formula; symmetry; case; functional; remark; result
a Ga vacancy with added 2 H near the interface of amorphous Al2O3 on amorphous InGa3Zn2O8; -; 2.2 Å into the amorphous InGa3Zn2O8 from interface 1; HSE; one site in one model; net spin moment (charge state -1) 0.00 μB
heavily zirconium-doped ZnO (P63mc, 2.78% of the zinc replaced, 1.2×10²¹ dopant atoms/cm³); -; neutral dopants on a regular lattice, r2SCAN cell of the dopant-free crystal, SOC off; TASK on r²SCAN geometries; not checked against measurements; dopant scattering potential for electrons (rms matrix element times cell volume, between states 0.60 Å⁻¹ apart and 1.05 eV from the band edge) 29 eV Å³
substitutional Ge_(1−x)Ga_x (Fd-3m, x = 3.12%, [Ga] = 1.4×10²¹ cm⁻³); -; neutral dopants on a regular lattice, r2SCAN cell of the dopant-free crystal, SOC off, L valley used for the CBM; r²SCAN; not checked against measurements; "band velocity relative to the undoped band's (corrected for the array's band folding, at the Fermi surface) 1.01; spectral weight kept by the unfolded band (at the Fermi surface) 92 %; share of the band on Ga (at the Fermi surface) 5.3 %; share of the band on the replaced atom before doping (at the Fermi surface) 3.1 %"
niobium arsenide (NbAs); I41md, no. 109; freestanding 1.18 nm (001) film, 8 atomic layers thick, inequivalent surfaces, Nb termination on top, 300 K, current along the low-conductivity in-plane <100> axis, atomic-sphere projection; r²SCAN; magnetic here, unlike the bulk, perhaps spuriously; "share of the ballistic conductance (layer 1 from the top, Nb) 31.9 %; share of the ballistic conductance (layer 2 from the top, As) 2.5 %; share of the ballistic conductance (layer 3 from the top, Nb) 17.1 %; share of the ballistic conductance (layer 4 from the top, As) 2.1 %; share of the ballistic conductance (layer 5 from the top, Nb) 14.7 %; share of the ballistic conductance (layer 6 from the top, As) 2.5 %"
nitrided SiO2 on the 4H-SiC{0001} faces; -; "interstitial O (charge +1; spin moment 1 μB; 0.8 Å into the 4H-SiC from the interface at the C face (000-1) of 4H-SiC; nearest its centre are O at 0.0 Å, C at 1.4 Å and Si at 1.8 Å) in a stack"; PBEsol on HSE06 geometries; "atoms' shifts narrowly missed their lab check; one small model of the interface; a lower structure may be missing"; "initial-state Si 2p binding-energy shift caused by the defect (one atom 3.3 Å from the defect's centre) 0.46 eV; initial-state O 1s binding-energy shift caused by the defect (one atom 3.3 Å from the defect's centre) 0.74 eV; initial-state Si 2p binding-energy shift caused by the defect (one atom 3.4 Å from the defect's centre) 0.84 eV; initial-state C 1s binding-energy shift caused by the defect (one atom 3.4 Å from the defect's centre) 0.67 eV"
TS1 structure for attack of HF on GeH(SiH3)(OH)-SiH3 (a molecular model of SiGe) leading to Ge–Si cleavage in water; -; "3 further explicit waters, etchant at 1 mol/L, associative path; at this point: Ge-F forms and 4 H transfers"; B3LYP-D4/C-PCM; -; "Ge-Si distance (bond to the leaving group) 2.387 Å; magnitude of the imaginary frequency 488 cm-1; Ge-F distance (forming bond) 2.241 Å; angle between the forming bond and the bond to the leaving group 85 degrees"
gaseous CHCl2I; -; name: dichloroiodomethane; r²SCAN-D4//ωB97X-D3(BJ); not checked against measurements; "vertical electron affinity 0.37 eV; adiabatic electron affinity (the anion is in loosely held pieces) 1.75 eV"
dimerized Si(100) (2×1) with one Si-Cl bond on every dimer atom vs. a-SiO2 with [OH] = 4.1 nm⁻²; -; initial uptake of BCl3 with no inhibitor, gas-phase precursor at a pressure of 10 Pa; transition-state theory on HSE06-D3(BJ)//r²SCAN+rVV10 (no better than guessing on published processes); "r2SCAN+rVV10 missed its lab check on sticking probabilities; first steps on ideal surfaces, not a film's selectivity; one patch of a glass that a learned potential made; the limits are for a further step that takes 1 s or no time; the slab has a lower form; this approach missed its lab check on selectivity"; "lower limit of log10 of the uptake rate on Cl-terminated Si over that on SiO2 (400 °C) -28.7; lower limit of log10 of the uptake rate on Cl-terminated Si over that on SiO2 (500 °C) -26.6; lower limit of log10 of the uptake rate on Cl-terminated Si over that on SiO2 (600 °C) -24.9; upper limit of log10 of the uptake rate on Cl-terminated Si over that on SiO2 (400 °C) -24.8; upper limit of log10 of the uptake rate on Cl-terminated Si over that on SiO2 (500 °C) -21.7; upper limit of log10 of the uptake rate on Cl-terminated Si over that on SiO2 (600 °C) -19.3"
m-Hf0.5Zr0.5O2 (001) slab in vacuum (P21/c, 3 cation layers); -; alternating Hf and Zr planes, bare surfaces; r²SCAN+rVV10; "not checked against measurements; it may have no barrier to the lower form; only metastable"; "mean cation Bader charge in cation layer 1 (counted from the face with the higher vacuum level) 2.59 e; mean cation Bader charge in cation layer 2 (counted from the face with the higher vacuum level) 2.66 e; mean cation Bader charge in cation layer 3 (counted from the face with the higher vacuum level) 2.58 e"
free-standing pentagonal PdS2 ML with Ir on one Pd site; -; -; r²SCAN+rVV10; "a lower bound, as the guest's own compounds aren't counted; not checked against measurements"; "formation energy when neutral (S-rich, with Ir from fcc Ir) 0.42 eV; formation energy when neutral (Pd-rich, with Ir from fcc Ir) 1.07 eV"
Ti substituting for Mo adjacent to V_Se in free-standing monolayer 2H-MoSe2; -; -; HSE; such sites, shapes and spins missed their lab check; "distance from the Ti atom to its nearest neighbour, Se (charge +1) 2.41 Å; Bader charge of the Ti atom (charge +1) 1.59 e; distance from the Ti atom to its nearest neighbour, Se (charge 0) 2.44 Å; Bader charge of the Ti atom (charge 0) 1.58 e; net spin moment (charge -1) 1 μB; distance from the Ti atom to its nearest neighbour, Se (charge -1) 2.48 Å"
gallium(III) nitride (GaN); -; interstitial Fe (Fe_i), charge +3, spin 5/2, about C3v symmetry, nucleus: Fe with 3 N at 1.94 Å and 6 Ga at 2.43 to 2.54 Å, part of the defect and with the most spin; r²SCAN on HSE06 geometries; -; net spin on the atom (in its Voronoi cell) 3.664 electrons